Crystal, Space group, Method, Result, experimental value
MnP-type IrSi, "Pnma, orthorhombic", "r2SCAN, from the Fermi surface", mean free-carrier plasma frequency ω_pl 3.88 eV, -
TaCo5, "Cmmm, orthorhombic", r2SCAN+rVV10, average volume per atom 11.5 Å^3/atom, -
stannite Cu2CdGeSe4, I-42m, "r2SCAN with independent particles and HSE06's gap, where absorption reaches 1 per μm", threshold energy hν for an absorption coefficient of 1 per micron 0.95 eV, -
HfSnO4, "Cmmm, orthorhombic", "HSE06, on the structure from r2SCAN", optical dielectric constant ε_∞ calculated with HSE06 3.96, -
YRuO4, P21/c, r²SCAN, E_form -2.30 eV/atom, -
Ba3CdO, "I4/mcm, tetragonal", r2SCAN+rVV10, largest local moment 0.26 μ_B; net magnetization 0.00 T; magnitude of the spin polarization at the Fermi level 0.00 %; magnetic energy difference ΔE = E_other − E_FM (lowest-energy other order) -28 meV per magnetic atom, -
AgCuZnSiSe4, "I-4, tetragonal", r²SCAN, average volume per atom 22.6 Å^3/atom, -
Hf2NbIn, Cmcm, r²SCAN, modulus of elasticity in shear 51 GPa; elastic modulus 133 GPa, -
Ti5Ga3B, "P6_3/mcm, hexagonal", r²SCAN, calculated energy band gap 0.00 eV, -
NdFe2Ge2, "I4/mmm, tetragonal", r²SCAN, mass density 7.59 g/cm^3; formation energy with respect to competing phases 6 meV/atom; N(E_F) 0.42 per eV per atom, -
Bi3TaO7, P-1, r2SCAN+rVV10, mass density 9.17 g/cm^3; formation energy with respect to competing phases 43 meV/atom; cohesive energy of the solid 5.20 eV/atom, Bi3TaO7 (phase not stated): density = 9.327 g/cm³ (from XRD lattice parameters)
ThMnAl, "Imma, orthorhombic", r²SCAN, modulus of elasticity in shear 51 GPa; elastic modulus 123 GPa, -